Formula, Space group, System, Functional, Remark, Result, experiment
Cd3S2Te(11-20) surface, "P3m1, #156", 6.4 Å film, hybrid DFT (HSE06), -, calculated E_gap 2.41 eV, -
TiPd, P4/mmm, "(110) surface, 21.7 Å film", HISS, -, calculated E_gap 0.00 eV, -
dialuminum trisulfide, "I41md, #109", "Br incorporated on the S sublattice (3-fold site), 1 in 24", DFT (r2SCAN), -, calculated largest gap near EF 3.628 eV; calculated electronic gap between occupied and empty levels 0.000 eV, undoped Al2S3 (P61): band gap = 4.1 eV
Lu2ZrO5, Cmcm, "(010) surface, 10.9 Å film", hybrid DFT (HSE06), -, ionization potential (IP) 7.34 eV, -
Cd8S4SeTe3, "Pm, #6", "O incorporated on the S sublattice (site 2 of 4), 1 in 8", hybrid DFT (HSE06), -, calculated largest gap near EF 0.641 eV; calculated electronic gap between occupied and empty levels 0.641 eV, -
scandium oxide bromide, -, "Ti incorporated on the Sc sublattice in a sheet, 1 in 8", DFT (PBEsol), -, ionization potential (IP) 4.53 eV, -
MgTiPd14, P4/mmm, "neutral Mg-on-Pd antisite (site 2 of 5), 32-atom cell, from the pure elements", LAK, doubtful: it includes the strain energy of another functional's geometry, E_f -1.54 eV, -
Ir4BiSb3Se4, "R3, #146", -, PET-MAD-S 1.6 (machine-learned potential), -, average volume per atom 20.6 Å^3/atom, -
ScInAl intermetallic, "P-6m2, #187", "(11-20) slab, 13.9 Å film", DFT (PBEsol), -, density of states within about 0.2 eV of the Fermi energy 0.515 states/eV per atom, -
HfZrMoSi2 (hafnium zirconium molybdenum silicide), "Cmmm, #65", -, DFT (r2SCAN), -, mean Zr–neighbor distance (6 nearest neighbors) 2.746 Å, -
InSb2Se, -, "neutral In vacancy in a sheet, 36-atom cell", hybrid DFT (HSE06), -, density of states within about 0.4 eV of the Fermi energy 0.309 states/eV per atom, -
Pt5Ag intermetallic, "P4/mmm, #123", "(110) slab, 9.8 Å film", hybrid DFT (HSE06), doubtful: it includes the strain energy of another functional's geometry, specific surface energy 1.77 J m-2, -
SbBO3, -, "Ti incorporated on the Sb sublattice in a sheet, 1 in 6", BEEF-vdW, -, cell spin magnetic moment 1 Bohr magnetons; max. atomic spin moment ms 0.801 Bohr magnetons, -
LiLa2FeO6, R-3, "Ti substituting for La, 1 in 8", hybrid DFT (HSE06), not the ground state, unit-cell edge length a 5.455 Å; cell length c 13.12 Å; average distance from the impurity site to the 9 nearest atoms 2.332 Å; ΔV/V (per-atom volumes) 0.783 %, -
Mg2Ge2PSbAs2, "C2, #5", -, hybrid DFT (HSE06), -, mean As–neighbor distance (4 nearest neighbors) 2.539 Å; mean Sb–neighbor distance (4 nearest neighbors) 2.706 Å, -
WMo2Se3Te3, -, "neutral Te-on-Se antisite defect (next to 3 Mo) in a sheet, 27-atom cell, from the pure elements", PET-MAD-S 1.6 (machine-learned potential), -, E_f 0.64 eV, -